DFT results

Calculations on an O atom (bonded to 2 In and 1 Ga; 2.46 Å from the defect) at interstitial H (charge -1; as a hydroxyl; nearest metals Zn at 2.4 Å, Ga at 2.5 Å, Zn at 2.6 Å, Ga at 2.6 Å and In at 3.1 Å) in a-In–Ga–Zn–O with cation ratio In:Ga:Zn = 1:4:1 with r2SCAN (remark: such values missed their lab check; a learned potential made the glass; metals trap two of the electrons, and in HSE06 such forms are almost never as stable as charge +1; includes a lasting rearrangement of the glass) yield a nuclear quadrupole coupling constant C_Q of ¹⁷O of 5.08 MHz and an electric-field-gradient (EFG) asymmetry η of 0.65.
With RPBE ΔSCF on r2SCAN+rVV10 geometries, we obtain for a surface Ta atom (bonded to 5 N, and to Se of the adsorbate; 0.6 Å below the adsorbate-free surface's top heavy atom) beside reacted H2Se (split into HSe (on Ta) and H (on N)) on bare cubic TaN(100), distorted (coverage 0.65 per nm²) (remark: its lab check passed, but had no case like this; the thin slab distorts; the surface is metastable, as it has a lower form; the slab is probably too thin, so it may be 0.4 eV off; its calibration, in a metal, may not carry over; other products may be lower) a Ta 4f7/2 core-level binding energy (CLBE, Fermi-level reference, aligned to one measured peak) of 23.67 eV.
Calculations on a single Pd adatom at a triangular-microfacet step edge (B step) on the (111) face of Ir with PBEsol (remark: the same calculation in r2SCAN+rVV10 missed its lab check on barriers) yield a hop barrier on the terrace at the top of the step of 0.212 eV, a migration barrier along the step bottom, by hopping of 0.699 eV, an Ea for step descent by hopping (initial state at the upper step edge) of 0.547 eV and an Ehrlich–Schwoebel barrier for hopping (step-descent saddle energy minus terrace saddle energy) of 0.259 eV.
Calculations on the pre-reaction complex of the gas-phase protolysis In(CH3O)F2 + CH3OH → In(CH3O)2F + HF (multiplicity: singlet) with PBE0-D3(BJ)//ωB97X-D3(BJ) (remark: not checked against measurements) yield a H − H(separated reactants) at 298 K of -91.1 kJ/mol.
With r2SCAN, we obtain for an In atom (neighbours O at 2.06, 2.09, 2.12, 2.19 and 2.44 Å; nearest metal Ga at 3.40 Å; 2.34 Å from the defect) at an O vacancy (charge +2; the missing O was bonded to 2 In and 2 Zn; nearest metals In at 2.3 Å, In at 2.6 Å, Zn at 2.7 Å, Zn at 3.0 Å and Zn at 3.1 Å) in a-In–Ga–Zn–O with cation ratio In:Ga:Zn = 2:1:3 (remark: not checked against measurements; a learned potential made the glass; without the cell's charged background, about 0.2 eV higher per unit of positive charge; with the core hole its sign may differ) an initial-state chemical shift of the In 1s binding energy from its mean in the defect-free film of 0.38 eV and an In 1s binding energy shift in the initial-state approximation, relative to the same atom without the defect of 0.69 eV.
Calculations on randomly placed S atoms on N sites in ZrN in Fm-3m (12.0 per 100 lattice sites, or 24% of the N sites) with PBEsol yield a density of 6.92 g/cm3 and a relative volume difference from the pristine crystal with the same number of sites (uncertain by 0.5 percentage points or more) of 11.2 %.
Calculations on an O atom (bonded to 1 Ga and 2 Zn; 3.45 Å from the defect) at an O vacancy (charge 0; the missing O was bonded to 2 Ga and 1 Zn; nearest metals Ga at 1.5 Å, Ga at 1.6 Å, Zn at 2.4 Å, Zn at 3.1 Å and Ga at 3.2 Å) in a-Ga-Zn-O (cation ratio Ga:Zn = 2:1) with LAK on r2SCAN geometries (remark: such values missed their lab check; a learned potential made the glass) yield a nuclear quadrupole coupling constant C_Q of ¹⁷O of 4.14 MHz.
With ωB97M-V//ωB97X-D3(BJ), we obtain for the gas-phase dissociative ionization e⁻ + NiMe2(tmeda) → NiMe(tmeda)⁺ + CH3 + 2 e⁻ (tmeda: tetramethylethylenediamine) (remark: not checked against measurements) a thermochemical threshold at 0 K of 7.26 eV.
Calculations on the (Zr_Al + Cl_O) complex in alpha-aluminium oxide in R-3c (charge +1, spin 1/2, about C1 symmetry, nucleus: O with 3 Al at 1.83 to 1.95 Å and 1 Zr at 2.09 Å, 2.09 Å from the atom with the most spin) with HSE06 yield a p-orbital spin population in the atom's PAW sphere of 0.015 electrons.
Calculations on an O atom (bonded to 3 Ga; 2.86 Å from the defect) at an O vacancy holding one H (charge +1; as H on metal; the missing O was bonded to 3 Ga; nearest metals Ga at 1.8 Å, Ga at 1.9 Å, Ga at 2.2 Å, Ga at 3.6 Å and Ga at 3.8 Å) in a-In-Ga-O (cation ratio In:Ga = 1:5) with LAK on r2SCAN geometries (remark: such values missed their lab check; a learned potential made the glass) yield a nuclear quadrupole coupling constant C_Q of ¹⁷O of 5.58 MHz.
With ωB97X-D3(BJ), we obtain for the transition state of the gas-phase ligand exchange NbF5 + In(CH3)3 → Nb(CH3)F4 + In(CH3)2F (singlet path, step 2 of 2) an interatomic distance R(Nb-F) for the bond cleaved during the reaction of 2.11 Å, a MBO(Nb–F) for the bond broken during the reaction of 0.41, an interatomic distance R(In-C) for the bond cleaved during the reaction of 2.97 Å, a MBO(In–C) for the bond broken during the reaction of 0.10, a Nb-C bond distance (bond that forms during the reaction) of 2.21 Å and a Mayer bond order of the new Nb–C bond made by the reaction of 1.01.
With r2SCAN ΔSCF on r2SCAN+rVV10 geometries, we obtain for an N atom (in a molecule with no bond to the surface; bonded to 2 C and Si; accepting an H bond from O) of intact adsorbed SiH3(NMe2) on α-cristobalite SiO2(101) with 4.9 single silanols per nm² (coverage 0.61 per nm²) (remark: not checked against measurements) a core-level N 1s binding-energy shift (relative to N bonded to 2 C and Si in gaseous SiH3(NMe2)) of 0.43 eV, an initial-state part of the N 1s shift (relative to N bonded to 2 C and Si in gaseous SiH3(NMe2)) of 1.21 eV and a final-state (screening) part of the N 1s shift (relative to N bonded to 2 C and Si in gaseous SiH3(NMe2)) of -0.78 eV.
With HSE06, we obtain for the (S_O + Fe_Ga) complex in beta-gallia (charge-state-specific ground-state geometry) (remark: the supercell may bias an open shell's anisotropy; not checked against measurements) a P_min (q = 0), lowest principal value of the elastic dipole tensor Pij (P > 0 for expansion) of 11.2 eV, an intermediate eigenvalue of the elastic dipole tensor in charge state 0 (positive for lattice expansion) of 13.6 eV and a maximum eigenvalue of the elastic dipole tensor Pij for q = 0 (positive = expansive) of 19.3 eV.
Calculations on Mg on B's site next to a vacancy of N in BN in F-43m (in its lowest form at each charge) with DD-r2SCAN (remark: not checked against measurements) yield a relaxation volume ΔV_rel of the 0 charge state of 5.8 Å^3, a biaxial strain coefficient of the formation energy, (001) plane, tensile strain positive, charge state q = 0 of -232 meV/%, a lowest slope of formation energy vs. tensile strain among defect orientations, uniaxial stress along [110], charge 0 of -130 meV/% and a strain derivative of the defect formation energy for uniaxial stress along [110] (tensile strain positive), charge state 0, maximum over defect orientations of -104 meV/%.
With optB88-vdW//rev-vdW-DF2, we obtain for SiH2Cl2 adsorbed on Si-terminated MnP-structured RhSi(011) (b < a < c) precovered with 10.1 F nm⁻² (surface cell area 1.58 nm²) (remark: the same calculation in rev-vdW-DF2 missed its lab check on clean surfaces; the surface itself rearranges; the layer rearranges into a lower form than its reference; an adsorbed state may be short-lived; the layer has a lower arrangement that the search missed; may include a further rebuilding of the surface) a ΔE_ads relative to the clean surface (positive = weaker adsorption) of 0.00 eV.
With rev-vdW-DF2, we obtain for the step CHNH* → CH* + NH* on the (001) surface of η2-CuAl (b < c < a) with Al/Cu termination (remark: this method missed its lab check) an ETS − EIS, with the adsorbed reactant as initial state of 1.59 eV.